Simulation summary

| Formula | Case | Functional | Remark | Shortest bond length Al-O [Å] | Longest bond length Al-O [Å] | Bond length Al-O (to the adsorbate) [Å] |
|---|---|---|---|---|---|---|
| bare (0001) surface of α-Al2O3 | surface Al atom (bonded to 3 O, and to O of the adsorbate; 0.2 Å above the adsorbate-free surface's top heavy atom) beside reacted SiMe3(OMe) (split into C3H9OSi (on Al and O) and CH3 (on Al)), adsorbed at an areal density of 0.73/nm² | r2SCAN+rVV10 | other products may be lower | 1.71 | 1.72 | 1.85 |